compound; symmetry; system; method; remark; result
elemental silicon (Si); Fd-3m, cubic; decohesion at a (111) layer of antimony atoms substituting for silicon, 1.95 Sb per nm² or 1 per 4 primitive cells of the plane, neutral cell, cut between atomic planes 2.36 Å apart; PBEsol on rescaled r2SCAN geometries; not checked against measurements; "change in the rigid work of separation per Sb atom (from the pure crystal's) -1.48 eV; peak traction (in rigid separation, estimated at r2SCAN's peak opening) 18.7 GPa; relative change in the peak traction (from the pure crystal's, estimated at r2SCAN's peak opening) -12.6 %"
aluminium (Al); Fm-3m, cubic; decohesion at a (111) layer of antimony atoms substituting for aluminum, 3.63 Sb per nm² or 1 per 4 primitive cells of the plane, neutral cell, cut between atomic planes 2.30 Å apart; r2SCAN meta-GGA; not checked against measurements; "change in the rigid work of separation per Sb atom (from the pure crystal's) -0.90 eV; peak traction (in rigid separation) 9.28 GPa; relative change in the peak traction (from the pure crystal's) -31.8 %"